HISS gives cubic WZn6 (Fm-3m) (remark: doubtful) a density of states within about 0.4 eV of the Fermi level of 0.361 states/eV per atom.

rVV10 predicts that CdAt2 (R-3m) has a formation energy of -0.60 eV per atom.

hybrid DFT (HSE06) gives the (010) facet of triclinic InGaB2As4 (P1) (9.2 Å thick film) an ionization energy of 5.34 eV.

DFT (r2SCAN) predicts that the Lu_Y defect in hexagonal MgYCu (P-62m) (with 16.7% lutetium) has a lattice constant a of 7.443 Å, a lattice constant c of 3.955 Å, a mean distance from the doped site to its 11 nearest neighbours of 3.141 Å and a change in volume per atom of -1.013 %.

hybrid DFT (HSE06) gives SrZn2Al6 (P4/mmm) (remark: doubtful) a density of states within about 0.4 eV of the Fermi level of 0.346 states/eV per atom.

hybrid DFT (HSE06) predicts that the (11-20) facet of rhombohedral Ba2PtCu (R3m) (8.9 Å thick film) has a calculated band gap of 0.00 eV.

hybrid DFT (HSE06) gives the neutral V_Zr defect (site 2 of 2) in monoclinic zirconium dioxide (ZrO2) (C2/m) (36-atom cell, O-rich growth conditions) (remark: doubtful: two programs disagree under PBEsol) a formation energy of 7.04 eV.

DFT (r2SCAN) predicts that monoclinic Nb8B3C (C2/m) has a volume of 14.7 Å³ per atom.

TPSS gives tetragonal CsMgP (P4/nmm) a hole mass (harmonic mean over directions) of 0.879 m_e.

DFT (r2SCAN) gives the C_N defect (site 2 of 2) in orthorhombic B5N4P (Imm2) (sublattice concentration 1/20) a substitution energy of 1.68 eV.

DFT (PBEsol) predicts that the (0001) surface of Mg6RhAg2 (P-3m1) (8.7 Å film) has a work function of 3.10 eV.

TM gives the Pt_Ir defect (site 2 of 2) in orthorhombic TaIr (Pmma) (sublattice concentration 1/12) (remark: doubtful: it includes the strain energy of another functional's geometry) a substitution energy of -0.17 eV.